DFT results

Compound	Symmetry	Case	Functional	Remark	Result
reaction 6 Al(C2H5)3(g) + 1/2 [ScBr3]2(g) → Al3Sc(s) + 3 Al(C2H5)2Br(g) + 6 C2H4(g) + 6 C2H6(g)	-	-	optB88-vdW//rev-vdW-DF2	this method missed its lab check, putting depositions too far uphill	electronic energy of reaction 1.12 eV; reaction free energy at 200 °C with each gas at 1 bar -4.02 eV; reaction free energy at 300 °C with each gas at 1 bar -5.03 eV; reaction free energy at 400 °C with each gas at 1 bar -6.01 eV
polar Pca2₁ ZrO2 with cation-site fractions of 3.12% Mg and 3.12% W	-	fully relaxed, one Zr30MgWO64 special quasirandom structure (SQS), single-domain, x_1 along the long axis and x_3 along P, with P referenced to fluorite	r²SCAN+rVV10	-	clamped-ion piezoelectric constant e33 0.65 C/m²; ion-relaxation contribution to e33 -2.41 C/m²; elastic constant C33 without internal-strain relaxation 426 GPa
the gas-phase dissociation MoF4Cl2 → MoF4Cl + Cl	-	-	PBE0-D3(BJ)//ωB97X-D3(BJ)	not checked against measurements	bond dissociation energy (BDE) at 0 K 1.80 eV
Al adatom on the Al/Cu-terminated (001) surface of C2/m CuAl	-	most stable ideal bulk termination, β = 125° cell setting	DFT (r2SCAN)	not checked against measurements	hTST prefactor for jumps in the [0-10] direction 3.8 THz; size of the imaginary frequency along the reaction coordinate at the transition state, migration along [0-10] 2.3 THz
non-crystalline InGaZnO4	-	Zn atom (bonded to 4 O; to 5 O without the defect; 2.46 Å from the defect) at an O vacancy holding two H (charge +2; as one H on metal and a hydroxyl; the missing O was bonded to 1 In, 1 Ga and 1 Zn; nearest metals Ga at 1.8 Å, In at 2.4 Å, Zn at 2.5 Å, Zn at 3.0 Å and Ga at 3.6 Å)	LAK on r²SCAN geometries	such values missed their lab check; a learned potential made the glass	⁶⁷Zn NMR quadrupolar coupling parameter C_Q 17.1 MHz
bare ruthenium(0001)	-	reaction benzaldehyde → C7H5O* + H* (by C-H scission), lateral cell area: 1.01 nm²	RPBE//r²SCAN+rVV10	r2SCAN+rVV10 missed its lab check on barriers	activation barrier relative to the adsorbed state 0.44 eV; ETS − E(separated reactants) -0.57 eV
NiAl(110) (clean surface)	-	surface Ni atom (bonded to H, 6 Al and 4 Ni; 0.1 Å below the adsorbate-free surface's top heavy atom; one of 2 alike) beside reacted H2Se (split into Se (on Al and Ni) and 2 × H (on Ni)), surface coverage 1.08 nm⁻²	r²SCAN+rVV10	other products may be lower	length of the Ni–H bond 1.66 Å; minimum bond distance r_min(Ni–Al) 2.40 Å; longest Ni–Al bond length 2.53 Å; shortest Ni-Ni bond distance 2.60 Å; upper end of the Ni–Ni bond-length range 2.84 Å
a free-standing (101) film of 5 cation layers cut from tetragonal (P42/nmc) HfO2	-	indexed on a 3.6 × 3.6 × 5.2 Å cell, at +1.5% biaxial strain, bare	one-shot HSE06 on r²SCAN+rVV10 orbitals and geometries	not checked against measurements	energy of the equally strained parent crystal relative to the unstrained bulk monoclinic (P21/c) phase 163.3 meV per cation
CH3N(CH2)CH3_ad → CH3N(CH)CH3_ad + H_ad on δ-Ni2Si (100) (Ni-terminated, axes b < a < c)	-	-	rev-vdW-DF2	this method missed its lab check	barrier height from the adsorbed reactant to the transition state 0.82 eV
NbRh	P2/m	-	RPBE	the lattice has imaginary phonons at 295 K in one or more functionals	unit-cell parameter a 4.9153 Å; lattice parameter b 2.8702 Å; c-axis length 7.098 Å
bixbyite indium oxide	-	S_O defect, zero net charge	DFT (r2SCAN)	-	S off-centering distance d_off 0.23 Å
chlorine substituted on the Cu sublattice at the symmetric (101)[010] tilt grain boundary in θ-CuAl2	-	boundary loaded with 1.08 solute atoms per nm²	LAK + Landauer transport	the same calculation in r2SCAN missed its lab check on pure metals' clean boundaries; a lower structure of the clean boundary exists	change in specific resistance relative to the clean grain boundary 0.217 fΩ m²; resistance–area product (RA) 0.895 fΩ m²; mean electron reflection probability 46.1 %; area-normalised Landauer conductance, G/A 0.5156 ×10¹⁵ S/m²
non-crystalline In-Zn oxide of metal composition In:Zn = 1:3	-	Zn atom (neighbours O at 1.92, 1.94 and 1.96 Å; H at 1.63 Å; nearest metal Zn at 2.85 Å; 1.63 Å from the defect) at interstitial H (charge 0; as H on metal; nearest metals Zn at 1.6 Å, Zn at 1.7 Å, Zn at 2.8 Å, In at 2.9 Å and Zn at 3.4 Å)	HSE06 on r²SCAN geometries	a learned potential made the glass; the structure isn't a minimum in HSE06; the isotropic part lacks core polarization; this form is never the stable one in HSE06	isotropic value of the ⁶⁷Zn hyperfine A tensor -91.0 MHz; principal value of A(⁶⁷Zn) with the smallest magnitude -76.0 MHz; intermediate-magnitude principal value of the ⁶⁷Zn hyperfine tensor -80.0 MHz; ⁶⁷Zn hyperfine tensor eigenvalue of greatest magnitude -115 MHz
aluminum nitride	-	nearest-neighbor C_N–H_i pair, charge 0, atom: C with 1 H at 1.09 Å and 4 Al at 1.94 to 1.99 Å, part of the defect	r²SCAN ΔSCF	such values missed their lab check	C 1s core-level shift with respect to C_N in the -1 charge state 2.34 eV; initial-state term of ΔEB(C 1s) (reference: C on the N site, defect charge -1) 2.08 eV; final-state contribution to the C 1s core-level shift relative to C on the N site in charge state -1 0.26 eV
gas-phase unimolecular decomposition of the CHF2Br cation to CHFBr + F⁺	-	-	ωB97M-V//ωB97X-D3(BJ)	not checked against measurements	reaction energy for dissociation at 0 K 11.61 eV
SiMe3Cl adsorbed on bare anatase TiO2(101)	-	coverage 0.86 per nm², intact	rev-vdW-DF2//r²SCAN+rVV10	not checked against measurements; at best metastable, as a reacted form is lower in r2SCAN+rVV10	adsorption energy, defined as E(adsorbate/surface) − E(surface) − E(free adsorbate) -0.61 eV
surface-fluorinated β-Ga2O3(010), 11.6 F nm⁻²	-	ligand transfer F* + GaCl3 → Cl* + GaFCl2, which hands Cl to a top Ga atom (originally bonded to 3 F and 2 O), lateral cell area of 1.37 nm²	ωB97M-V//r²SCAN+rVV10	not checked against measurements; the surface is metastable, as it has a lower form	binding energy of the reactant on the surface before reaction (negative if bound) -1.91 eV; ΔE_rxn (separated reactants → adsorbed products, before desorption) -1.49 eV
amorphous SiO2 with 4.1 Si-CH3 per nm²	-	surface Si atom (bonded to 2 O and C, and to Cl of the adsorbate; 1.9 Å below the adsorbate-free surface's top heavy atom) beside reacted BCl3 (split into CH3BCl2 (with CH3 from the slab, with no bond to the surface) and Cl (on Si)), coverage 0.69 per nm²	r²SCAN on r²SCAN+rVV10 geometries	one small patch, and a learned potential made the glass; other products may be lower	Bader charge on Si in the ground state 3.05 e; Bader charge on core-ionised Si, counting the hole's positive charge 2.76 e
alumina	-	lattice Al atom given an initial recoil energy, corundum structure, PKA coordinated by 6 O, 190-atom supercell, T = 0 K, recoil direction about 3° from [0001] and 46° from the direction to a bonded neighbor, impact parameter 0.1 Å with the Al atom 2.6 Å ahead, single trajectory at a PKA energy of 27.1 eV	DFT (r2SCAN)	not checked against measurements	E_stored (relaxed defect configuration) 2.30 eV
MoO2Cl2 adsorbed on Mo(110) precovered with 7.1 NH per nm²	-	1.12 nm² cell	optB88-vdW//rev-vdW-DF2	the same calculation in rev-vdW-DF2 missed its lab check on clean surfaces; the layer rearranges into a higher form than its reference, and a lower one may exist; an adsorbed state may be short-lived; it may split as it lands; the layer has a lower arrangement that the search missed; the search may have missed a lower arrangement of the layer	energy of adsorption (negative = exothermic) -4.34 eV; change in adsorption energy relative to the clean surface (positive = weaker binding) 0.61 eV
C2H2(ads) on HfN(100) with Hf/N termination	-	-	RPBE//rev-vdW-DF2	the same calculation in rev-vdW-DF2 missed its lab check on binding energies; the program warned about an electronic state	harmonic-oscillator adsorption free energy at 10 Pa, 200 °C -0.27 eV; harmonic-oscillator adsorption free energy at 10 Pa, 300 °C -0.03 eV; harmonic-oscillator adsorption free energy at 10 Pa, 400 °C 0.21 eV
aqueous conversion of [Cu(C4H2O4)(H2O)3] (square pyramidal, doublet, ligand bound by 2 carboxyl O) to [Cu(C4H2O4)(H2O)2] (square planar, doublet, ligand bound by 2 carboxyl O)	-	balanced by liquid water; ligand, in any protonation state: maleate	ωB97M-V/SMD//B3LYP-D4 with no outer waters	not checked against measurements	ΔG° at 25 °C 7.4 kJ mol⁻¹
gaseous SnCl3(OMe2)	-	name: trichloro(dimethyl ether)tin	ωB97M-V//ωB97X-D3(BJ)	not checked against measurements	AIE 6.91 eV
an isolated pair of neutral N and Mn atoms	-	lowest electronic state found, spin-unrestricted	scalar-relativistic r²SCAN	-	expectation value of S² at a separation of 0.9 Å 2.00; expectation value of S² at a separation of 1 Å 2.00; expectation value of S² at a separation of 1.1 Å 2.01; expectation value of S² at a separation of 1.2 Å 2.01; expectation value of S² at a separation of 1.3 Å 2.02; expectation value of S² at a separation of 1.4 Å 6.12
Hf0.5Zr0.5O2 (Pca2₁)	-	uniform switching through the tetragonal structure, (001) film, ε_biax = -3%, one quasirandom Hf16Zr16O64 cell	r²SCAN+rVV10	not checked against measurements	barrier height for polarization switching 68.5 meV per formula unit; Ps = ΔP/2 along the c axis 63.9 μC/cm²
amorphous indium gallium zinc oxide with an atomic ratio of In:Ga:Zn = 2:1:2	-	O atom (bonded to 2 In, 1 Ga and 1 Zn; 3.15 Å from the defect) at interstitial H (charge -1; as H on metal; nearest metals In at 1.8 Å, In at 2.0 Å, In at 3.0 Å, Ga at 3.0 Å and Zn at 3.2 Å)	DFT (r2SCAN)	not checked against measurements; a learned potential made the glass; usually not the lowest form at this charge; without the cell's charged background, about 0.2 eV higher per unit of positive charge; with the core hole its sign may differ	O 1s BE shift (initial state only) vs. mean O BE of the defect-free film -0.34 eV; change in the atom's initial-state O 1s binding energy on introducing the defect -0.14 eV
gaseous InCp	-	name: (cyclopentadienyl)indium	PBE0-D3(BJ)//ωB97X-D3(BJ)	not checked against measurements	IE_v 8.41 eV; AIE 7.74 eV
TiO2 (anatase, 16 f.u.) with Ti partially replaced by 1 Y and 1 Ta	-	space group P1, fully optimized lattice, most stable atomic arrangement found, axes referred to ideal anatase with a ≤ b	DFT (LDA)	the same calculation in PBEsol on the r2SCAN+rVV10 structure missed its lab check	a-axis high-frequency permittivity ε∞ 6.51; electronic dielectric constant ε∞ along b 6.46; ε^∞_cc 5.89
PtCl2(CO)2 adsorbed on Si-terminated PtSi(011) (axes b < a < c)	-	-	r²SCAN+rVV10//rev-vdW-DF2	the same calculation in rev-vdW-DF2 missed its lab check on binding energies; a pose with a barely broken bond is lower; some starts fell apart, so it may be short-lived	harmonic-oscillator adsorption free energy at 10 Pa, 200 °C -0.76 eV; harmonic-oscillator adsorption free energy at 10 Pa, 300 °C -0.49 eV; harmonic-oscillator adsorption free energy at 10 Pa, 400 °C -0.23 eV
surface dissociation step Al(C2H5)Cl2* + * → Al(C2H5)Cl* + Cl* on Al/Co-terminated CoAl(110)	-	-	harmonic transition-state theory on optB88-vdW//rev-vdW-DF2	the same calculation in rev-vdW-DF2 missed its lab check on barriers; the saddle is mainly another motion than the bond's breaking	log10 of the forward rate constant in s⁻¹ at 200 °C 12.2; log10 of the forward rate constant in s⁻¹ at 300 °C 12.2; log10 of the forward rate constant in s⁻¹ at 400 °C 12.2; log10 of the reverse rate constant in s⁻¹ at 300 °C, per site at unit coverages 9.5; common logarithm of the reaction probability per molecule striking the surface from the gas at 300 °C 0.0
gas-phase reaction MnCp(CO)2(NCMe) → MnCp(CO)2 + MeCN	-	NCMe: acetonitrile	a collision-limit estimate on r²SCAN-D4//PBE0-D3(BJ)	not checked against measurements; a ground state's spin is unsure	upper limit of log10 k∞ (k∞ in s⁻¹) at 200 °C 3.8; upper limit of log10 k∞ (k∞ in s⁻¹) at 300 °C 6.5; upper limit of log10 k∞ (k∞ in s⁻¹) at 400 °C 8.3
interstitial H in amorphous Ga-Zn-O with an Ga/Zn atomic ratio of 1/1	-	model 3 (162 atoms/cell), Fermi level at EC, reservoir ½H2	HSE06 (relaxed in HSE06)	a learned potential made the glass; not checked against measurements; includes a lasting rearrangement of the glass	formation energy at the energetically preferred site for a hydroxyl beside a pair of trapped electrons, net charge -1 -0.28 eV